{"formula": "bare Ru(0001)", "case": "reaction [C5H6O2]H* + Ru(dmpd)2 → [C5H6O2]Ru(dmpd)* + Hdmpd (Ru(dmpd)2 = bis(2,4-dimethylpentadienyl)ruthenium) at a full inhibitor layer of acetylacetone (enol) (bound by Hacac → C5H7O2* + ½ H2; 2.5 per nm²), less one molecule per cell,, 1.57 nm² cell", "xc": "rev-vdW-DF2//r2SCAN+rVV10", "remark": "not checked against measurements; from a constrained structure, not a true saddle", "transition-state energy relative to the separated reactants [eV]": 0.86, "ETS − EIS, with the adsorbed state as initial state (IS) [eV]": 1.75}
{"formula": "methylated amorphous SiO2 with 2.8 Si-CH3/nm² and 1.4 OH/nm² (model of SiOCH)", "case": "reaction O-[C6H15Si]* + Ru(EtCp)2 → O-Ru(EtCp)* + [C6H15Si]EtCp (Ru(EtCp)2 = bis(ethylcyclopentadienyl)ruthenium) at a full inhibitor layer of (tert-butyl)(dimethylamino)dimethylsilane (bound by SiMe2(tBu)(NMe2) + H* → SiC6H15* + C2H7N; 0.7 per nm²), slab cell with a surface area of 1.45 nm²", "xc": "r2SCAN+rVV10", "remark": "not checked against measurements; a structure isn't fully relaxed; from a constrained structure, not a true saddle; one patch of a glass that a learned potential made; the slab may have a lower form", "transition-state energy relative to the separated reactants [eV]": 2.63, "ETS − EIS, with the adsorbed state as initial state (IS) [eV]": 3.44}
{"formula": "amorphous WO3 with 4.1 OH/nm² (model of the native oxide on W)", "case": "reaction Ru(PhEt)(Et-chd) → Ru(PhEt)* + Et-chd (Ru(PhEt)(Et-chd) = (1-ethyl-1,4-cyclohexadiene)(ethylbenzene)ruthenium), slab cell with a surface area of 1.46 nm²", "xc": "r2SCAN+rVV10", "remark": "this method missed its lab check on barriers; a lower path may exist; from a constrained structure, not a true saddle; may be too low, as electrons probably enter the slab's coarsely sampled conduction band; one patch of a glass that a learned potential made", "transition-state energy relative to the separated reactants [eV]": -0.16}
{"formula": "bare W(110)", "case": "reaction Hf(NEtMe)4 → C12H31HfN4* + H* (by C-H scission; Hf(NEtMe)4 = tetrakis(ethylmethylamido)hafnium) at a full inhibitor layer of butanal (bound by butanal → C4H7O* + ½ H2; 4.0 per nm²), 1.48 nm² cell", "xc": "optB88-vdW//r2SCAN+rVV10", "remark": "not checked against measurements; an unconfirmed saddle", "transition-state energy relative to the separated reactants [eV]": 1.21, "ETS − EIS, with the adsorbed state as initial state (IS) [eV]": 2.13, "change in transition-state energy on inhibition, inhibited minus uninhibited, most favourable site on each surface [eV]": 3.93}
{"formula": "a-HfO2 with a surface OH coverage of 6.7 per nm²", "case": "reaction O-H* + Hf(NEtMe)4 → O-Hf(NEtMe)3* + HNEtMe (Hf(NEtMe)4 = tetrakis(ethylmethylamido)hafnium) at a full inhibitor layer of aniline (bound by aniline + OH* → C6H6N* + H2O; 4.2 per nm²), slab cell with a surface area of 1.19 nm²", "xc": "HSE06-D3(BJ)//r2SCAN+rVV10", "remark": "not checked against measurements; a surface atom is drawn up, over an unknown barrier; an unconfirmed saddle; one patch of a glass that a learned potential made", "transition-state energy relative to the separated reactants [eV]": 1.57, "change in transition-state energy on inhibition, inhibited minus uninhibited, most favourable site on each surface [eV]": 3.76}
{"formula": "clean Mo(110)", "case": "reaction [O]* + MoCp2H2 → H* + [O]MoH(C5H5)2 (MoCp2H2 = bis(cyclopentadienyl)dihydridomolybdenum) at a full inhibitor layer of acetic acid (bound by AcOH → C2H3O* + O* + ½ H2; 3.9 per nm²), less one molecule per cell,, slab cell with a surface area of 1.54 nm²", "xc": "rev-vdW-DF2//r2SCAN+rVV10", "remark": "not checked against measurements; a spectator ligand has slipped on or left its metal; from a constrained structure, not a true saddle", "transition-state energy relative to the separated reactants [eV]": -0.68, "ETS − EIS, with the adsorbed state as initial state (IS) [eV]": 0.31}
{"formula": "(0001) surface of wurtzite CoO bearing 5.7 bridging OH groups per square nanometre, representing cobalt native oxide", "case": "reaction O-H* + MoO2Cl2 → O-MoO2Cl* + HCl, slab cell with a surface area of 1.40 nm²", "xc": "HSE06-D3(BJ)//r2SCAN+rVV10", "remark": "r2SCAN+rVV10 missed its lab check on barriers; a lower path may exist; a structure isn't fully relaxed; other bonds change too", "transition-state energy relative to the separated reactants [eV]": -1.53}
{"formula": "a-Si3N4 slab terminated by NH2 (4.3 nm⁻²) and NH (4.3 nm⁻²)", "case": "reaction [C2H3O2]* + Hf(OiPr)4 → OiPr* + [C2H3O2]Hf(OiPr)3 (Hf(OiPr)4 = tetraisopropoxohafnium) at a full inhibitor layer of acetic acid (bound by AcOH + NH2* → C2H3O2* + NH3; 4.3 per nm²), less one molecule per cell,, slab cell with a surface area of 1.16 nm²", "xc": "r2SCAN+rVV10", "remark": "not checked against measurements; from a constrained structure, not a true saddle; its edge-sharing tetrahedra may be unusually reactive; one patch of a glass that a learned potential made; the slab has a lower form", "transition-state energy relative to the separated reactants [eV]": 0.60}
{"formula": "bare (100) face of TiN", "case": "reaction [C2H5O]* + RuCp2 → C5H5* + [C2H5O]Ru(C5H5) (RuCp2 = bis(cyclopentadienyl)ruthenium) at a full inhibitor layer of ethanol (bound by EtOH → C2H5O* + ½ H2; 6.7 per nm²), less one molecule per cell,, slab cell with a surface area of 1.78 nm²", "xc": "r2SCAN+rVV10", "remark": "not checked against measurements; a lower path may exist; from a constrained structure, not a true saddle", "transition-state energy relative to the separated reactants [eV]": 4.02}
{"formula": "hydroxylated m-ZrO2(-111), bridging OH coverage 4.5 nm⁻²", "case": "reaction HfCp(OMe)3 → Hf(C5H5)(OMe)2* + OMe* (with one of the surface's OH pulled off it and onto the Hf; HfCp(OMe)3 = (cyclopentadienyl)trimethoxohafnium), slab cell with a surface area of 1.33 nm²", "xc": "HSE06-D3(BJ)//r2SCAN+rVV10", "remark": "r2SCAN+rVV10 missed its lab check on barriers", "transition-state energy relative to the separated reactants [eV]": -2.52}
{"formula": "a-InGaZnO4 with a surface OH coverage of 6.9 per nm²", "case": "reaction HfCl4 → HfCl3* + Cl* at a full inhibitor layer of (dimethylamino)trimethylsilane (bound by SiMe3(NMe2) + H* → SiC3H9* + C2H7N; 3.4 per nm²), less one molecule per cell,, slab cell with a surface area of 1.16 nm²", "xc": "r2SCAN+rVV10", "remark": "not checked against measurements; from a constrained structure, not a true saddle; one patch of a glass that a learned potential made; the slab has a lower form; the top may be a constrained point on the way into the layer", "transition-state energy relative to the separated reactants [eV]": -0.46, "change in transition-state energy on inhibition, inhibited minus uninhibited, most favourable site on each surface [eV]": 1.38}
{"formula": "clean Pt(111)", "case": "reaction MoCp2H2 → C10H11Mo* + H* (by C-H scission; MoCp2H2 = bis(cyclopentadienyl)dihydridomolybdenum), slab cell with a surface area of 1.07 nm²", "xc": "r2SCAN+rVV10", "remark": "this method missed its lab check on barriers; its electronic state is in doubt", "transition-state energy relative to the separated reactants [eV]": -2.58}
{"formula": "a-Al2O3 with a surface OH coverage of 7.2 per nm²", "case": "reaction O-H* + MoO2Cl2 → O-MoO2Cl* + HCl at a full inhibitor layer of CF3COOH (bound by CF3COOH + OH* → C2O2F3* + H2O; 3.6 per nm²), slab cell with a surface area of 1.11 nm²", "xc": "rev-vdW-DF2//r2SCAN+rVV10", "remark": "not checked against measurements; an unconfirmed saddle; one patch of a glass that a learned potential made; the slab has a lower form", "transition-state energy relative to the separated reactants [eV]": 0.97, "ETS − EIS, with the adsorbed state as initial state (IS) [eV]": 1.46}
{"formula": "amorphous MoO3 with 4.1 OH/nm² (model of the native oxide on Mo)", "case": "reaction Hf(NMe2)4 → Hf(NMe2)3* + NMe2* (Hf(NMe2)4 = tetrakis(dimethylamido)hafnium) at a full inhibitor layer of acetic acid (bound by AcOH + OH* → C2H3O2* + H2O; 4.1 per nm²), slab cell with a surface area of 1.46 nm²", "xc": "rev-vdW-DF2//r2SCAN+rVV10", "remark": "not checked against measurements; a lower path may exist; a structure isn't fully relaxed; from a constrained structure, not a true saddle; one patch of a glass that a learned potential made; other bonds change too; the reference layer relaxed to a lower form", "transition-state energy relative to the separated reactants [eV]": -0.82, "change in transition-state energy on inhibition, inhibited minus uninhibited, most favourable site on each surface [eV]": 0.25}
{"formula": "amorphous RuO2 film on Ru(0001) bearing 3.8 OH/nm² (model of the native oxide on Ru)", "case": "reaction O-H* + RuO4 → O* and (RuO4·H)*, slab cell with a surface area of 1.57 nm²", "xc": "rev-vdW-DF2//r2SCAN+rVV10", "remark": "r2SCAN+rVV10 missed its lab check on barriers; its electronic state is in doubt; one patch of a glass that a learned potential made; other bonds change too", "transition-state energy relative to the separated reactants [eV]": -0.75}
{"formula": "bare Co(0001)", "case": "reaction [C5H7O2]* + CoCp2 → C5H5* + [C5H7O2]Co(C5H5)* (CoCp2 = bis(cyclopentadienyl)cobalt) at a full inhibitor layer of acetylacetone (enol) (bound by Hacac → C5H7O2* + ½ H2; 2.7 per nm²), 1.47 nm² cell", "xc": "r2SCAN+rVV10", "remark": "not checked against measurements; a structure isn't fully relaxed; from a constrained structure, not a true saddle", "transition-state energy relative to the separated reactants [eV]": 2.57, "ETS − EIS, with the adsorbed state as initial state (IS) [eV]": 3.20}
{"formula": "porous organosilicate glass (SiCOH) with two methyl groups to three Si (modelled as Si27C18O45H54)", "case": "reaction Si-CH3 + H2O → Si-OH + CH4 of one molecule with one Si-CH3 bond, at one 1.83 Å bond picked for a low transition state, with the attacked Si bonded to 3 O and 1 C, and the leaving C to 3 H and 1 Si at angles of 110°, 110° and 112° to the bond", "xc": "r2SCAN on r2SCAN+rVV10 geometries", "remark": "barely checked against measurements; the glass is a bond-switching model; probably about 0.2 eV too low, to judge by coupled cluster on molecules", "energy of the activated complex relative to the free gas and the bare glass [eV]": 1.73, "activation energy relative to the molecule's lowest-energy state next to the bond [eV]": 2.00}
{"formula": "a-GeS2", "case": "reaction Ge-S + H2O → Ge-OH + H-S of one molecule with one Ge-S bond, single reaction site picked for a low TS: breaking bond 2.15 Å, first shell of attacked Ge 3 S, first shell of leaving S 2 Ge, angle at leaving atom 105°", "xc": "PBE0-D3(BJ) on r2SCAN+rVV10 geometries", "remark": "barely checked against measurements; a learned potential made the glass; probably about 0.2 eV too low, to judge by coupled cluster on molecules; the attacked bond doesn't fully break", "energy of the activated complex relative to the free gas and the bare glass [eV]": -0.19, "activation energy relative to the molecule's lowest-energy state next to the bond [eV]": 1.22}
{"formula": "amorphous Si2N2O (1.7 NH2/nm², 3.4 OH/nm², 3.4 NH/nm²)", "case": "reaction O-H* + Ru(tmm)(CO)3 → O-Ru(CO)3(tmm·H)* (Ru(tmm)(CO)3 = tricarbonyl(trimethylenemethane)ruthenium) at a full inhibitor layer of (dimethylamino)trimethylsilane (bound by SiMe3(NMe2) + H* → SiC3H9* + C2H7N; 2.5 per nm²), less one molecule per cell,, slab cell with a surface area of 1.18 nm²", "xc": "r2SCAN+rVV10", "remark": "not checked against measurements; its edge-sharing tetrahedra may be unusually reactive; one patch of a glass that a learned potential made; the slab has a lower form", "transition-state energy relative to the separated reactants [eV]": 1.59, "ETS − EIS, with the adsorbed state as initial state (IS) [eV]": 2.21, "change in transition-state energy on inhibition, inhibited minus uninhibited, most favourable site on each surface [eV]": 1.28, "reaction energy to the adsorbed products, relative to the separated reactants [eV]": 0.46}
{"formula": "clean Cu(111)", "case": "reaction Hf(NMe2)4 → C8H23HfN4* + H* (by C-H scission; Hf(NMe2)4 = tetrakis(dimethylamido)hafnium) at a full inhibitor layer of ethanol (bound by EtOH → C2H5O* + ½ H2; 4.7 per nm²), less one molecule per cell,, slab cell with a surface area of 1.48 nm²", "xc": "r2SCAN+rVV10", "remark": "not checked against measurements; from a constrained structure, not a true saddle; the inhibitors move aside, over an unknown barrier", "transition-state energy relative to the separated reactants [eV]": 0.35, "ETS − EIS, with the adsorbed state as initial state (IS) [eV]": 1.34}
{"formula": "a-Ta2O5 with a surface OH coverage of 4.7 per nm²", "case": "reaction O-H* + HfCl4 → O-HfCl3* + HCl at a full inhibitor layer of aniline (bound by aniline + OH* → C6H6N* + H2O; 3.9 per nm²), less one molecule per cell,, slab cell with a surface area of 1.27 nm²", "xc": "optB88-vdW//r2SCAN+rVV10", "remark": "not checked against measurements; one patch of a glass that a learned potential made; the slab has a lower form", "transition-state energy relative to the separated reactants [eV]": -0.30, "ETS − EIS, with the adsorbed state as initial state (IS) [eV]": 0.84, "change in transition-state energy on inhibition, inhibited minus uninhibited, most favourable site on each surface [eV]": 1.04, "reaction energy to the adsorbed products, relative to the separated reactants [eV]": -0.72, "energy of the separated products relative to the separated reactants [eV]": -0.54}
{"formula": "amorphous SiOCN with 11% H (modelled as Si40O40N18C10H14)", "case": "reaction Si-O + HF → Si-F + H-O of one molecule with one Si-O bond, at one 1.65 Å bond picked for a low transition state, with the attacked Si bonded to 1 O, 2 N and 1 C, and the leaving O to 2 Si at an angle of 121° to the bond", "xc": "r2SCAN on r2SCAN+rVV10 geometries", "remark": "barely checked against measurements; the glass is a bond-switching model; probably about 0.2 eV too low, to judge by coupled cluster on molecules; the highest of 2 saddles", "energy of the activated complex relative to the free gas and the bare glass [eV]": 0.25, "activation energy relative to the molecule's lowest-energy state next to the bond [eV]": 0.74}
{"formula": "bare C54-TiSi2(001)", "case": "reaction Ru(tmm)(CO)3 → Ru(tmm)(CO)2* + CO* (Ru(tmm)(CO)3 = tricarbonyl(trimethylenemethane)ruthenium) at a full inhibitor layer of pyridine (bound by pyridine → C5H4N* + H*; 3.8 per nm²), less one molecule per cell,, 1.57 nm² cell", "xc": "optB88-vdW//r2SCAN+rVV10", "remark": "not checked against measurements; the slab has a lower form; the top may be a constrained point on the way into the layer", "transition-state energy relative to the separated reactants [eV]": 1.65, "change in transition-state energy on inhibition, inhibited minus uninhibited, most favourable site on each surface [eV]": 3.83}
{"formula": "a-MgAl2O4", "case": "reaction Mg-O + H2O → Mg-OH + H-O of one molecule with one Mg-O bond, a single bond of length 2.27 Å selected for low TS energy, target Mg bound to 5 O, departing O bound to 2 Al plus 2 Mg at 86°, 89° and 127° from the bond", "xc": "PBE0-D3(BJ) on r2SCAN+rVV10 geometries", "remark": "barely checked against measurements; a learned potential made the glass; other bonds change too; probably about 0.2 eV too low, to judge by coupled cluster on molecules; the search is unsure in glasses with a metal", "energy of the activated complex relative to the free gas and the bare glass [eV]": -0.17}